At the r2SCAN ΔSCF on r2SCAN+rVV10 geometries level, an F atom (in C5HF6O2; bonded to C; F-C 1.35 Å; one of 3 alike) of reacted hexafluoroacetylacetone (enol) (split into C5HF6O2 (on Hf and O) and H (on O)) on bare monoclinic HfO2(001) (coverage 0.95 per nm²) (remark: its lab check passed, but had no case like this; the surface is metastable, as it has a lower form; other products may be lower) shows a F 1s binding energy (referenced to the vacuum level of the adsorbate-free surface, calibrated to one measured line) of 692.66 eV.
At the PBEsol ΔSCF on r2SCAN+rVV10 geometries level, an F atom (in C4F5; bonded to C; F-C 1.37 Å) of reacted hexafluorobutadiene (split into C4F5 (on Mg and O) and F (on Mg)) on bare, unpassivated (100) MgO (adsorbate coverage of 0.71 per nm²) (remark: its lab check passed, but had no case like this; other products may be lower) shows a F 1s binding energy (referenced to the vacuum level of the adsorbate-free surface, calibrated to one measured line) of 691.21 eV.
According to HSE06 ΔSCF on r2SCAN+rVV10 geometries, an F atom (bonded to Si; F-Si 1.58 Å) of intact adsorbed SiF4 on bare monoclinic ZrO2(-111) (coverage 0.75 per nm²) (remark: its lab check passed, but had no case like this; at best metastable, as a reacted form is lower) has a F 1s binding energy (referenced to the vacuum level of the adsorbate-free surface, calibrated to one measured line) of 691.37 eV.
At the HSE06 ΔSCF on r2SCAN+rVV10 geometries level, a surface F atom (bonded to Al, and to Zn of the adsorbate; 0.1 Å below the adsorbate-free surface's top heavy atom) beside intact adsorbed ZnEt2 on AlN(0001) with 0.75 F per top-layer Al atom (adsorbate coverage of 1.00 per nm²) (remark: its lab check passed, but had no case like this; the slab has an unscreened polarization field; the slab's own field lowers the top's lines by roughly 0.55 eV against the substrate's; at best metastable, as a reacted form is lower; a bond of the surface opens) shows a F 1s binding energy (referenced to the vacuum level of the adsorbate-free surface, calibrated to one measured line) of 691.67 eV.